First-principles data

YSeO3F (P21/m) was studied in HSE, where its calculated minimum direct energy gap equals 5.612 eV.

LaGaAl3 (Fmm2) was studied in GGA-PBEsol, where its density of states within about 0.4 eV of the Fermi energy equals 0.468 states/eV per atom.

WMoSn (I4/mmm) (external pressure of 4.5 GPa) was studied in HSE, where its density of states within about 0.2 eV of the Fermi energy equals 0.216 states/eV per atom.

Within HSE, HfGeO4 (Cmmm) (+2% equibiaxial strain in (001)) is found to have a calculated minimum direct energy gap of 3.301 eV.

Ti2PdN (R-3m) was studied in PET-OMat-S (machine-learned potential), where its bulk modulus B0 equals 175 GPa.

Within r²SCAN, B11 TiAu (P4/nmm) (+2.4% [001] uniaxial strain, lateral dimensions fixed) is found to have a lowest optical-branch frequency at the BZ center (negative for an imaginary mode) of 92.85 cm^-1.

Within r²SCAN, CaZn2Al2 (I4/mmm) is found to have an average volume per atom of 19.0 Å^3/atom.

W2Ru (Cmmm) was studied in HSE, where its average volume per atom equals 15.1 Å^3/atom.

Within vdW-DF3-opt2, ScPt5S (P4/mmm) is found to have a calculated band gap of 0.00 eV.

Ba2TaS2Se2 (I4/mmm) was studied in GGA-PBEsol, where its bulk modulus B0 equals 66 GPa.

SrIrCuZn (R3m) (-0.5% [1-100] uniaxial strain) was studied in r²SCAN, where its lowest optical-branch frequency at the BZ center (negative for an imaginary mode) equals 62.61 cm^-1.

FeSi (Pm-3m) was studied in HSE, where its average volume per atom equals 10.0 Å^3/atom.

Within GGA-PBEsol, Cu2SiSeS3 (P1) (remark: without LO-TO splitting) is found to have a highest-frequency Γ mode without LO–TO splitting of 484 cm^-1.

MnPt7 (Fm-3m) was studied in r²SCAN (remark: not the ground state; doubtful: two programs disagree under PBEsol), where its magnetic moment per atom equals 0.80 Bohr magnetons per atom.

Within GGA-PBEsol, AcKSe2 (R-3m) (-3% biaxial strain in the (0001) plane) is found to have a static relative permittivity of 11.6.

TaPdNi2Ge2 (P4mm) was studied in SevenNet-0 (machine-learned potential), where its bulk modulus B0 equals 185 GPa.

Within HSE, Cu2TlGaSe4 (I-42m) is found to have a calculated minimum direct energy gap of 0.291 eV.

Within DFT-LDA, Al2In2SnO8 (C2/m) (remark: doubtful: it includes the strain energy of another functional's geometry) is found to have a formation energy referenced to the C2/m phases of In4SnO8 and Al4SnO8 of -20.59 meV atom⁻¹.

Within TM, cubic Ca2Sn (Fm-3m) (-2% uniaxial strain along [001]) is found to have an average volume per atom of 34.7 Å^3/atom.

Rb2CdF6 (Fm-3m) was studied in HSE, where its lowest optical-branch frequency at the BZ center (negative for an imaginary mode) equals -273.9 cm^-1.

CrIr (P4/mmm) was studied in r²SCAN, where its average volume per atom equals 12.9 Å^3/atom.

KNaTeBr2Cl4 (C2) was studied in GGA-PBEsol, where its me* equals 1.10 m_e.

Within r²SCAN, In4AsBi3 (R3m) (remark: without LO-TO splitting) is found to have a highest-frequency Γ mode without LO–TO splitting of 195 cm^-1.

ordered CdS0.6Te0.4 (I-4m2) (-1.5% [001] uniaxial strain) was studied in r²SCAN, where its lowest optical-branch frequency at the BZ center (negative for an imaginary mode) equals 28.42 cm^-1.